Simulation summary

When rocksalt zinc monoxide (+1% (001) biaxial strain) is calculated with rigid-ion Morse (force field), the frequency of the lowest Γ-point optical mode (negative values denote imaginary frequencies) is 292.5 cm^-1.

When K$_2$AuAlI$_6$ in P4/mmm, tetragonal is calculated with SevenNet-0 (machine-learned potential), the frequency of the lowest Γ-point optical mode (negative values denote imaginary frequencies) is -30.62 cm^-1.

We ran GGA-PBEsol on GaSbP$_2$ in P-4m2, tetragonal (same cell size and shape as GaAlP$_2$) and found that its frequency of the lowest Γ-point optical mode (negative values denote imaginary frequencies) is -94.59 cm^-1.

We ran GGA-PBE on PbTiO3 in Pm-3m (on the lattice of PbSnO3) and found that its frequency of the lowest Γ-point optical mode (negative values denote imaginary frequencies) is -329.9 cm^-1, its mean high-frequency relative permittivity is 8.928, its direction-averaged n(0) is 2.988 and its linear birefringence (e-ray index minus o-ray index) is 0.000. When unstrained PbTiO3 (P4mm) is measured, the electronic permittivity is 7 (300 K) and the refractive index is 2.668 (ceramic, at 633 nm).

When ordered In$_{0.25}$Ga$_{0.75}$P in R3m, rhombohedral (-3% (0001) biaxial strain) is calculated with GGA-PBEsol, the frequency of the lowest Γ-point optical mode (negative values denote imaginary frequencies) is 49.60 cm^-1.

When Nb2CGe in P63/mmc (on the lattice of Nb2CIn) is calculated with r²SCAN, the frequency of the lowest Γ-point optical mode (negative values denote imaginary frequencies) is 47.26 cm^-1.

We ran MACE-MPA-0 (machine-learned potential) on ordered Si$_{0.5}$Ge$_{0.5}$ in Pmma, orthorhombic (+5.4% [010]/[100] shear strain) and found that its frequency of the lowest Γ-point optical mode (negative values denote imaginary frequencies) is 106.6 cm^-1.

We ran PET-OMAD-S (machine-learned potential) on HfZr$_5$N$_6$ in C2/m, monoclinic and found that its frequency of the lowest Γ-point optical mode (negative values denote imaginary frequencies) is 124.7 cm^-1.

We ran PET-OMAD-S (machine-learned potential) on AgInO in P4/mmm, tetragonal (at p = 2.5 GPa) (remark: doubtful: it relaxed to a cell whose proportions differ from the given one's by over 8%) and found that its frequency of the lowest Γ-point optical mode (negative values denote imaginary frequencies) is -198.8 cm^-1.

When TaNb$_2$P$_3$ in Amm2, orthorhombic is calculated with SevenNet-l3i5 (machine-learned potential), the frequency of the lowest Γ-point optical mode (negative values denote imaginary frequencies) is 106.2 cm^-1.

We ran r²SCAN on SrGaSiH in P3m1, trigonal and found that its frequency of the lowest Γ-point optical mode (negative values denote imaginary frequencies) is 126.5 cm^-1.

When Mn$_2$Fe$_3$Ni$_3$ in Pmm2, orthorhombic is calculated with PET-OMat-S (machine-learned potential), the frequency of the lowest Γ-point optical mode (negative values denote imaginary frequencies) is 105.4 cm^-1.

We ran r²SCAN+rVV10 on CdI2-type titanium(IV) telluride (+3% (0001) biaxial strain) and found that its frequency of the lowest Γ-point optical mode (negative values denote imaginary frequencies) is 101.9 cm^-1.

When Li$_3$Ag in Fm-3m, cubic (+2.4% (001) biaxial strain) is calculated with GGA-PBEsol, the frequency of the lowest Γ-point optical mode (negative values denote imaginary frequencies) is 168.6 cm^-1.

We ran PET-OMat-S (machine-learned potential) on a sheet of copper tungsten sulfide (+2% in-plane uniaxial strain perpendicular to the shortest lattice vector) and found that its frequency of the lowest Γ-point optical mode (negative values denote imaginary frequencies) is 90.10 cm^-1.

When HfPtSi in F-43m, cubic (same cell size and shape as TiPtSi) is calculated with MACE-MPA-0 (machine-learned potential), the frequency of the lowest Γ-point optical mode (negative values denote imaginary frequencies) is 213.4 cm^-1.

We ran r²SCAN on HfMoN$_2$ in P-6m2, hexagonal (+1% (0001) biaxial strain) and found that its frequency of the lowest Γ-point optical mode (negative values denote imaginary frequencies) is 91.72 cm^-1.

We ran PBE+D3(BJ) on YLuCl$_6$ in C2, monoclinic and found that its frequency of the lowest Γ-point optical mode (negative values denote imaginary frequencies) is 49.02 cm^-1.

We ran vdW-DF on CuAu-ordered Ga$_{0.5}$Al$_{0.5}$N (under biaxial strain of +2% in the (001) plane, other dimensions fixed) and found that its frequency of the lowest Γ-point optical mode (negative values denote imaginary frequencies) is 244.1 cm^-1.

We ran rigid-ion Morse (force field) on MgCo$_7$O$_8$ in P3m1, trigonal (remark: not the ground state) and found that its frequency of the lowest Γ-point optical mode (negative values denote imaginary frequencies) is 43.75 cm^-1.

We ran SevenNet-l3i5 (machine-learned potential) on Pd$_3$Ni$_3$GeSi$_2$ in P-6, hexagonal and found that its frequency of the lowest Γ-point optical mode (negative values denote imaginary frequencies) is 90.73 cm^-1.

We ran GGA-PBEsol on PbSrF4 in R-3m and found that its frequency of the lowest Γ-point optical mode (negative values denote imaginary frequencies) is 67.34 cm^-1, its mean high-frequency relative permittivity is 2.835, its direction-averaged n(0) is 1.684 and its linear birefringence (e-ray index minus o-ray index) is -0.015.

When Si3Ge2Sn in P3m1 (+2.4% biaxial strain in the (0001) plane) is calculated with GFN1-xTB (tight binding), the frequency of the lowest Γ-point optical mode (negative values denote imaginary frequencies) is 41.28 cm^-1.

We ran GGA-PBEsol on NaInS$_2$ in R-3m, rhombohedral (+1% (0001) biaxial strain) and found that its frequency of the lowest Γ-point optical mode (negative values denote imaginary frequencies) is 119.8 cm^-1, its mean high-frequency relative permittivity is 6.075 and its direction-averaged n(0) is 2.465.